Computed values

Calculations on Si on Al's site next to a vacancy of Al in wurtzite AlN (space group P63mc) (net spin 3 μB at charge +1 and 2 μB at charge 0) with HSE (remark: the spin is unsure; such values missed their lab check) yield a photoluminescence linewidth at 0 K for recombination of a conduction-band electron with the defect in charge state +1 of 0.43 eV and an emission FWHM at 0 K for hole capture in charge state 0 of 0.51 eV.
With ωB97M-V/SMD//B3LYP-D4, we obtain for aqueous Si-Si bond cleavage of SiHF-Si by water with H3PO4 assisting, ten-atom silicon cage capped with H, edge site, as on the (100) face (cluster model) (3 further explicit waters, etchant at 1 mol/L, associative path) (remark: this method missed its lab check; the change with temperature is unreliable) a Gibbs free energy barrier at 80 °C (largest rise from the reactants or any preceding minimum) of 102.8 kJ mol⁻¹, a log₁₀(k_TST/s⁻¹) per bond (80 °C, [etchant] = 1 M) of -2.3, a Gibbs free energy barrier at 160 °C (largest rise from the reactants or any preceding minimum) of 120.7 kJ mol⁻¹ and a log₁₀(k_TST/s⁻¹) per bond (160 °C, [etchant] = 1 M) of -1.6.
With r²SCAN, we obtain for one impact of a neutral 50 eV Ar atom on bare amorphous Al2O3 (incident along the normal, on a line that passes 0.79 Å from O 0.6 Å below the top and 0.88 Å from Al 1.2 Å below the top, slab at 0 K, at the moment of the greatest force on the projectile) (remark: not checked against measurements; one trajectory, not a mean; a learned potential made the glass) a system potential energy measured from that of the unperturbed target and the free projectile of 21.41 eV.
With harmonic transition-state theory on RPBE//rev-vdW-DF2, we obtain for the reaction Ir(CH2CHCH2)* + H* → Ir* + CH3CHCH2* on Ir(100) (remark: the saddle is only one stage's, and another may be higher; DFT didn't follow the whole path; an earlier saddle may be higher) a log10 of the forward rate constant in s⁻¹ at 200 °C, per site at unit coverages of -0.3, a log10 of the forward rate constant in s⁻¹ at 300 °C, per site at unit coverages of 2.0, a log10 of the forward rate constant in s⁻¹ at 400 °C, per site at unit coverages of 3.6 and a log10 of the site-normalized backward rate constant in s⁻¹ at unit coverages, 300 °C of 6.1.
Calculations on the reaction Ge-H* + GaMe3 → Ge-Me* + GaHMe2 (ligand's swap with surface hydrogen) on 2×1-reconstructed Ge(100) with each dimer atom terminated by one H (1.28 nm² cell) with r2SCAN+rVV10 yield a zero-point vibrational energy (ZPVE) correction to the barrier height, measured from the adsorbed state of 0.01 eV, a zero-point energy correction to the transition-state energy relative to the separated reactants of 0.06 eV, a zero-point energy correction to the adsorption energy before reaction of 0.05 eV and a ZPE contribution to the overall reaction energy, with reactants and products both at infinite separation of 0.01 eV.
With r2SCAN+rVV10, we obtain for the reaction Al* + 3 F* + 3 SiI4(g) → Al vacancy + AlI3(g) + 3 SiFI3(g) at a top Al atom (originally bonded to 6 F) on sixfold-coordinated site on the α-AlF3 (01-12) surface (1.92 nm² cell) (remark: this method missed its lab check on which materials etch) a total reaction energy per atom removed of 5.00 eV.
With r²SCAN, we obtain for an added O atom (bonded to 1 Pt at 2.00 Å and 2 Hf at 2.06 to 2.07 Å; 1.9 Å into the monoclinic HfO2(010) from the electrode's outer plane) at interstitial O (1.9 Å into the monoclinic HfO2(010) from the electrode's outer plane) in a stack of Pt(111)-electrode/monoclinic HfO2(010)/Pt(111)-electrode structure (remark: one small model of the interface) a net atomic charge of O from Bader analysis of the ground state of -1.17 e and an electron gain Δn at the core-hole site (bands within ~1 eV of EF) of -0.03.
With r2SCAN molecular dynamics, we obtain for the recoil ejection of SiO from the surface of (10-10) facet of β-Si3N4, bare before replacement of 2 N by 3 O at 3.0 nm⁻² (kick along the outward normal to the group SiO as a whole with ligands that it shared with its neighbours, which has 2 Si-N, 1 Si-O and 1 O-Si bonds to the surface and whose Si lies 0.88 Å below the highest atom, 1.32 nm² cell at 0 K) (remark: not checked against measurements; it passes close to another atom; the threshold for a recoil of one of its atoms alone could be quite different) an Eth (Si ejected as SiO2) of 13.5 eV.